crystal	space group	system	theory	remark	result
a Si dangling bond (backed by three Si) with added F near the interface of HfO2/SiO2 on Si(001) (model 2)	-	0.8 Å into the Si from interface 1, the upper (001) face of Si against SiO2	hybrid DFT (HSE06)	one site in one model	total spin magnetic moment (q = 0) 0.00 μB; shortest bond length of the F atom, to Si, charge state 0 1.612 Å; IAO charge on the fluorine atom (q = 0) -0.54 e
monoclinic HfO2	P21/c	Ca on Hf's site next to Sn on Hf's site, charge -2	DFT (r2SCAN)	such values missed their lab check	ΔE_B(O 1s) w.r.t. perfect bulk (initial-state approx., 1 atom, 0.8 Å from defect center) -0.85 eV; ΔE_B(O 1s) w.r.t. perfect bulk (initial-state approx., 1 atom, 2.3 Å from defect center) -0.28 eV; ΔE_B(O 1s) w.r.t. perfect bulk (initial-state approx., 1 atom, 2.4 Å from defect center) -0.20 eV; ΔE_B(O 1s) w.r.t. perfect bulk (initial-state approx., 1 atom, 2.5 Å from defect center) -0.80 eV; initial-state O 1s core-level binding energy shift relative to pristine bulk for an atom 3.1 Å from the defect center (3rd highest value among 3 inequivalent site types at that distance) -1.05 eV; initial-state O 1s core-level shift (ΔBE) from pristine bulk for one atom in the shell 3.1 Å from the defect center, ranked 2nd of the shell's 3 site classes by decreasing value -0.90 eV
orthorhombic Hf0.5Zr0.5O2 capacitor with W(001) electrodes and 6.0 excess oxygen atoms per nm²	-	O atom (bonded to 2 W at 2.02 to 2.12 Å, 1 Zr at 2.17 Å and 1 La at 2.49 Å; bonded to the added La; 1.4 Å outside the electrode's outer plane that the polarization points towards) at La on Zr's site (2.7 Å into the orthorhombic Hf0.5Zr0.5O2 from the electrode's outer plane that the polarization points towards) in a stack	DFT (r2SCAN)	one small model of the interface; the stack has a lower, rebuilt form; includes a wider rearrangement of the stack	ground-state Bader charge of O -1.27 e
diamond-cubic germanium	Fd-3m	defect pair of a monovacancy and a substitutional phosphorus dopant, μ_tot(q = -2) = 1 μB, μ_tot(q = -3) = 0 μB	DD-r2SCAN	less sure for a partly filled level; such values missed their lab check	vertical transition energy for radiative electron capture, initial charge state -2 0.07 eV; E_opt (vertical), electron photoionization to the conduction band from charge -3 0.17 eV; vertical emission energy for recombination of a valence band hole with the defect in charge state -3 0.54 eV; Franck-Condon photoionization energy for hole release from charge -2 0.64 eV
otherwise clean Si(001)-2×1 whose top layer is Ge	-	band of the Si-H stretch of SiH bonded to two Ge and Si (one mode per cell) at the reacting site after the step SiH2* → SiH* + H* (bridging neighbouring atoms of two dimers in one row (Ge and Ge)), cell covering 2.4 square nanometres	DFT (PBEsol)	not checked against measurements; the product may have lower forms; rough, from few k-points	infrared intensity per cell, sum of the two in-plane polarizations 340 km/mol
Al(Me-amd)(CH3)2 adsorbed on Al/Cu-terminated θ-CuAl2(101)	-	Me-amd: N,N'-dimethylacetamidinate	rev-vdW-DF2	-	ΔZPE of adsorption 0.04 eV; adsorbate net charge from Bader charge analysis -0.23 e; work function change upon adsorption at one adsorbate per 1.41 nm² -0.62 eV; maximum harmonic vibrational wavenumber of the adsorbate 3074 1/cm
H2O2/F⁻ oxidation of the Ge-Ge bond in Ge(GeH3)2(OH)-GeH3, a cluster model of germanium, in water	-	3 extra waters included explicitly, relative to the preassociated etchant at 1 M, multistep oxidation path	ωB97M-V/C-PCM//B3LYP-D4	this method missed its lab check; in ωB97M-V/SMD it lies below a neighboring minimum, so is no barrier from that side	Gibbs energy change at 25 °C on going from the separated reactants to transition state 1 (Ge-O formation accompanied by 2 H transfers) 66.8 kJ mol⁻¹
BN	F-43m	Mn on B's site, net spin 4 μB at charge 0 and 5 μB at charge -1	hybrid DFT (HSE06)	such values missed their lab check	PL FWHM (0 K, electron capture, initial charge 0) 0.61 eV; emission FWHM at 0 K for hole capture in charge state -1 0.57 eV
Pca2₁ HfO2 with Mg on 3.12% and Nb on 6.25% of the cation sites	-	zero stress, single Hf29Nb2MgO64 SQS, single domain, axis 1 ∥ long axis, axis 3 ∥ P (fluorite reference)	DFT (r2SCAN)	not checked against measurements	stiffness tensor element c11 362 GPa; stiffness tensor element c22 405 GPa; stiffness tensor element c33 400 GPa; stiffness tensor element c23 128 GPa; stiffness tensor element c13 100 GPa; stiffness tensor element c12 136 GPa
(0001) face of ruthenium with 25% of its hcp hollows filled by oxygen in a 2×2 superstructure	-	F atom (bonded to C, and to Ru of the surface) of intact adsorbed CH3F, 0.99 nm⁻² coverage	PBEsol ΔSCF on r2SCAN+rVV10 geometries	its lab check passed, but had no case like this	F 1s BE (vs. E_F, one-point calibration to experiment) 686.41 eV
gaseous AsPhCl2	-	name: dichloro(phenyl)arsine	binary-encounter-Bethe (BEB) theory on G0W0 levels//ωB97X-D3(BJ)	not checked against measurements	k_ion (Maxwellian electrons, k_BT = 2 eV) 6.9e-16 m³/s; k_ion (Maxwellian electrons, k_BT = 3 eV) 5.6e-15 m³/s; k_ion (Maxwellian electrons, k_BT = 5 eV) 3.6e-14 m³/s; k_ion (Maxwellian electrons, k_BT = 10 eV) 1.8e-13 m³/s
(10-14) NiCl2 surface	-	ligand transfer Cl* + HBr → Br* + HCl, which hands Br to a top Ni atom (originally bonded to 5 Cl), simulation cell with a 1.44 nm² cross-section parallel to the surface	HSE06-D3(BJ)//r2SCAN+rVV10	r2SCAN+rVV10 missed its lab check on barriers; includes a rearrangement after desorption; the saddle may be that of another motion	overall barrier height with desorption, max(E_j − E_i) for state j after state i 1.34 eV
clean W(110) surface	-	surface W atom (bonded to 10 W, and to O of the adsorbate; 0.1 Å above the adsorbate-free surface's top heavy atom; one of 3 alike) beside intact adsorbed CF3COOH, 0.88 nm⁻² coverage	r2SCAN ΔSCF on r2SCAN+rVV10 geometries	its lab check passed, but had no case like this	W 4f7/2 BE (vs. E_F, one-point calibration to experiment) 31.39 eV; W 4f7/2 BE shift from the substrate signal 0.00 eV; initial-state W 4f7/2 chemical shift referenced to the substrate signal 0.18 eV; final-state relaxation term in BE(W 4f7/2) − BE(substrate W 4f7/2) -0.18 eV
aqueous reaction of the OH⁻ ion with ZrF3-NHZr(OH)3 (a model cluster for the oxidised surface of zirconium nitride) that breaks the Zr–N bond	-	3 more waters included explicitly, 1 mol dm⁻³ etchant, proceeds by hydrolysis	r2SCAN-D4/SMD//B3LYP-D4	this method missed its lab check; the metal has fewer neighbors than in many solids, so may react far more easily than its film; the metal may hold too few waters; ωB97M-V's barriers on metals are below measured ones; forms with a further bridge, which can be much lower, were left out	activation free energy at 25 °C (largest rise from the reactants or any earlier minimum) 72.8 kJ mol⁻¹; log10 of the per-bond transition state theory rate in s⁻¹ at 25 °C in 1 M etchant 0.0
titanium(IV) oxide	P42/mnm	rutile type, tensile loading in the [001] direction, transverse and shear stresses relaxed	DFT (r2SCAN)	-	small-strain Young's modulus 406 GPa
borosilicate glass (Si30B8O72 model, Si:B = 15:4)	-	reaction B-O + H2 → B-H + H-O of one molecule with one B-O bond, at one 1.37 Å bond between the attacked B (bonded to 3 O) and the leaving O (bonded to 1 B and 1 Si, bond angle 124°), selected for its low transition state	PBE0-D3(BJ) on r2SCAN+rVV10 geometries	not checked against measurements; the glass is a bond-switching model	reactant complex energy with respect to the isolated molecule and the empty glass -0.08 eV
amorphous In-Ga-O with In:Ga = 2:1	-	O atom (bonded to 4 In at 2.16 to 2.31 Å), defect-free quenched configuration #3	DFT (r2SCAN)	such values missed their lab check; a learned potential made the glass	oxygen-17 quadrupolar coupling C_Q -2.50 MHz; asymmetry parameter η of the electric field gradient tensor 0.68
clean Cu(111) surface	-	surface Cu atom (bonded to 9 Cu, and to O of the adsorbate; 0.1 Å above the adsorbate-free surface's top heavy atom) beside intact adsorbed 2,2,6,6-tetramethyl-3,5-heptanedione (enol), 0.67 nm⁻² coverage	RPBE ΔSCF on r2SCAN+rVV10 geometries	its lab check passed, but had no case like this	Cu 2p3/2 BE (vs. E_F, one-point calibration to experiment) 932.46 eV; Cu 2p3/2 BE shift from the substrate signal -0.35 eV
Si32C16O48H32 model of organosilicate glass (SiCOH) in which one bridge in four is CH2	-	reaction Si-C + HBr → Si-Br + H-C of one molecule with one Si-C bond, single site chosen for a low-energy product: bond length 1.87 Å, Si under attack with 2 O and 2 C neighbors, departing C with 2 H and 2 Si neighbors and angles to the bond of 103°, 114° and 116°	r2SCAN on r2SCAN+rVV10 geometries	barely checked against measurements; the glass is a bond-switching model; other bonds change too; probably about 0.2 eV too low, to judge by coupled cluster on molecules	transition state energy E_TS (referenced to the free gas and pristine glass) 3.24 eV; activation energy relative to the molecule's lowest-energy state next to the bond 3.36 eV
gas-phase protolysis Pt(MeCp)(CH3)3 + CH3CH2OH → Pt(CH3CH2O)(MeCp)(CH3)2 + CH4	-	-	PW6B95-D3(BJ)//ωB97X-D3(BJ)	the same calculation in ωB97M-V missed its lab check on activation energies	ΔH‡ (298 K, singlet path, vs. separated reactants) 175.7 kJ mol⁻¹
ferroelectric orthorhombic (Pca2_1) Hf0.5Zr0.5O2(111) sandwiched between short-circuited Rh(111) electrodes	-	6 cation planes thick, ordered alloy, fcc Rh strained to fit the film, abrupt single-domain model, polarization counted from cubic fluorite, polarized from bottom to top, with one O vacancy just under cation plane 6 from the bottom (by its place in the cubic fluorite), on a site that is fourfold in the bulk, one per 45 Å², neutral cell	r2SCAN+rVV10	not checked against measurements	relaxed vacancy–Zr nearest-neighbor distance 2.36 Å; relaxed vacancy–O nearest-neighbor distance 2.10 Å; relaxed vacancy–Hf nearest-neighbor distance 2.34 Å
the reaction NH3* + I* → NH2* + HI* on Mo(321) precovered with 6.3 I per nm²	-	1.11 nm² cell	optB88-vdW//rev-vdW-DF2	not checked against measurements; an adsorbed state may be short-lived	energy of reaction with all species adsorbed separately 1.18 eV
gas-phase abstraction Ru(CH2CHCH2)2(cod) + OH → Ru(cyclo[CH2CH2CHCHCH2CHCHCH])(CH2CHCH2)2 + H2O	-	cod: 1,5-cyclooctadiene	transition-state theory with Eckart tunneling on PW6B95-D3(BJ)//ωB97X-D3(BJ)	not checked against measurements; overstated, as the saddle lies below the reactants	log10 of the high-pressure-limit rate constant (cm³ molecule⁻¹ s⁻¹) at 100 °C -10.4; log10 of the high-pressure-limit rate constant (cm³ molecule⁻¹ s⁻¹) at 200 °C -10.9; log10 of the high-pressure-limit rate constant (cm³ molecule⁻¹ s⁻¹) at 300 °C -11.1; log10 of the high-pressure-limit rate constant (cm³ molecule⁻¹ s⁻¹) at 400 °C -11.3
all-amorphous SiO2-on-InGaZnO4 stack	-	added O atom (bonded to 2 Ga at 1.91 to 1.92 Å, 1 In at 2.10 Å and 1 Zn at 2.11 Å; 4.4 Å into the amorphous InGaZnO4 from the interface) at interstitial O (charge -2; 4.4 Å into the amorphous InGaZnO4 from the interface) in a stack	HSE06 ΔSCF	atoms' shifts narrowly missed their lab check; one small model of the interface; atoms move off their sites; not converged with the cell's size	core-level shift (CLS) of O 1s from its mean binding energy inside the pristine (defect-free) amorphous InGaZnO4 -0.64 eV
W on Ga's site with added H near the interface of amorphous Al2O3 on β-Ga2O3(-201)	-	7.0 Å into β-Ga2O3 from interface 1	DFT (r2SCAN)	one site in one model; the passivant doesn't stay bonded at the defect; not checked against measurements	binding energy (positive if bound) relative to interstitial H 4.3 Å into the β-Ga2O3 (Fermi level at mid-gap of β-Ga2O3) -0.78 eV
V_O in amorphous In-Ga-Mg-O (In:Ga:Mg = 1:1:1 at. ratio)	-	-	DFT (r2SCAN)	a learned potential made the glass; not checked against measurements; the RPA puts such levels lower in energy; at some sites another trap is over 1 eV lower	site-to-site standard deviation of the +2/0 thermodynamic transition level 0.31 eV; SD of the (+2/0) CTL over sites, with any downhill hop taken in both charge states 0.26 eV; standard deviation among sites of the +2/0 charge transition level, both charge states confined to one site 0.38 eV
all-amorphous HfO2-on-SiO2 stack	-	Hf atom (bonded to 5 O at 1.95 to 2.42 Å and 1 F at 2.17 Å; bonded to the added F; 0.7 Å into the amorphous HfO2 from the interface) at an O vacancy with added F (charge +1; 1.2 Å into the amorphous HfO2 from the interface) in a stack	HSE06 ΔSCF	atoms' shifts narrowly missed their lab check; one small model of the interface; includes a wider rearrangement of the stack; the frozen core made Hf's shifts 21% too large in test molecules	core-level shift (CLS) of Hf 4f from its mean binding energy inside the pristine (defect-free) amorphous HfO2 0.54 eV
α-cristobalite SiO2(101) with 4.9 single silanols per nm²	-	reaction O-H* + GaCl3 → O-GaCl2* + HCl (first ligand exchange), 1.63 nm² cell	HSE06-D3(BJ)//r2SCAN+rVV10 with a CCSD(T) cluster correction	r2SCAN+rVV10 missed its lab check on barriers	E_a (from the adsorbed state) 0.92 eV; energy of the transition state with respect to the infinitely separated reactants -0.41 eV; reverse barrier from the adsorbed products 0.60 eV
Al(CH3)2Cl2(ads) → Al(CH3)Cl2(ads) + CH3(ads) on Ni2Al3(10-11) with Al termination	-	-	r2SCAN+rVV10//rev-vdW-DF2	the same calculation in rev-vdW-DF2 missed its lab check	forward activation barrier from the adsorbed reactant 0.39 eV
reaction Zr(cyclo[C(CH2)CHCHCHCH])* → Zr* + cyclo[C(CH2)CHCHCHCH]* on Al-terminated D023-ZrAl3(110)	-	-	RPBE//rev-vdW-DF2	this method puts whole depositions too far uphill	energy of reaction with all species adsorbed separately 2.01 eV
amorphous In-Ga-Zn oxide (In:Ga:Zn = 3:1:2)	-	In atom (bonded to 6 O; 2.83 Å from the defect) at interstitial H (charge -1; as H on metal; nearest metals Zn at 1.7 Å, In at 1.8 Å, In at 2.8 Å, In at 2.8 Å and Ga at 3.4 Å)	DFT (r2SCAN)	such values missed their lab check, which had only other elements; a learned potential made the glass; usually not the lowest form at this charge	¹¹⁵In NMR quadrupolar coupling parameter C_Q -210 MHz; asymmetry parameter η of the electric field gradient tensor 0.45
AuAl2	Fm-3m	Sc migration by the vacancy mechanism, on Al's site, paired with a vacancy of Al	DFT (r2SCAN)	not checked against measurements; activation energies built on it missed their lab check	migration energy for three-dimensional diffusion 1.09 eV; highest saddle-point energy for solute jumps, relative to the most stable solute–vacancy pair 0.51 eV